## aluminum nitride, Mn at the Al position ($\mathrm{Mn_{Al}}$), charge +2, spin 1, about C3v symmetry, nucleus: Al with 4 N at 1.86 to 2.00 Å, 3.1 Å from the atom with the most spin, mean of 3 alike
PBEsol on HSE06 geometries results
aluminum-27 nuclear quadrupole coupling eQV_zz/h: 10.7 MHz
∫(ρ↑ − ρ↓) dV over the atom's Voronoi cell: 0.008 electrons